{"compound": "non-crystalline InGaZnO4 formed by cooling at 270 kelvin per picosecond", "system": "O atom (neighbours Ga at 1.87 Å (which has 3 O), Zn at 2.04 Å (4 O), In at 2.18 Å (5 O), In at 2.29 Å (6 O); 3.25 Å from the defect) at an O vacancy (charge 0; the missing O was bonded to 1 In and 2 Ga; nearest metals Ga at 1.7 Å, In at 2.0 Å, Ga at 2.1 Å, Ga at 3.0 Å and Zn at 3.3 Å)", "method": "r2SCAN with half a core hole", "remark": "such values missed their lab check; a learned potential made the glass", "O K-edge XAS onset shift vs. the same atom in the defect-free structure [eV]": -0.81, "ΔE_centroid (O K-edge XAS, relative to the same atom without the defect) [eV]": 0.16}